Calculated properties

the reaction SiFI3* → SiFI2* + I* on Si-terminated HfSi(210) (axes b < c < a) was studied in rev-vdW-DF2 (remark: this method missed its lab check; it probably has a faster way to split; no saddle, as the path falls straight to the products), where its apparent barrier along the proposed path, referenced to the gas-phase reactant equals -2.70 eV.
Within r2SCAN-D4/SMD//B3LYP-D4, the aqueous reaction with reactants HCl and Cd(OH)(SeH)(H$_{2}$O)$_{2}$ and products CdCl(OH)(H$_{2}$O)$_{2}$ and SeH$_{2}$ (undissociated solutes at 1 mol L⁻¹ in pure water, no explicit solvent molecules) (remark: checked against only a few measurements) is found to have a change in Gibbs energy on reaction at 25 °C of -26.6 kJ mol⁻¹.
Within RPBE on r2SCAN geometries, Zn on Ru's site in amorphous Ru37Ta37N26 (mean over sites) (remark: not checked against measurements; a learned potential made the glass; only 1 site gave a value; sites were chosen for an easy hop of the host's atom) is found to have a binding energy to a neighboring Ru vacancy (positive = attractive) of -0.19 eV.
Within rev-vdW-DF2, SnS2 [P-3m1] (1T polytype, in tension along [10-10], other stresses relaxed) (remark: not checked against measurements; in r2SCAN+rVV10 an instability sets in before the peak) is found to have an engineering strain corresponding to the ideal tensile strength of 17.5 %.